Computed values

At the hybrid DFT (HSE06) level, cubic C1 Ti3 Zn1 (#221) shows a formation energy of -0.6 eV/atom.

At the DFT-PBEsol level, rhombohedral Cu2 In1 N1 (#166) shows a formation energy of 0.5 eV/atom.

According to DFT (r2SCAN), AgCuSi (F-43m) has a formation energy of 0.2 eV/atom.

According to r2SCAN+SOC, hexagonal Ag1 Ge1 Sb1 (#186) has a formation energy of 0.3 eV/atom.

According to DFT (r2SCAN), PdC2 (Pa-3) has a formation energy of 1.1 eV/atom.

According to DFT-PBEsol, hexagonal Hf1 Mo1 N4 Zr2 (#187) has a formation energy of -1.4 eV/atom.

According to DFT (LDA), cubic La1 Mg1 Ni4 (#216) has a formation energy of -0.3 eV/atom.

At the DFT (r2SCAN) level, orthorhombic Ag2 Si1 Te3 (#44) shows a formation energy of -0.1 eV/atom.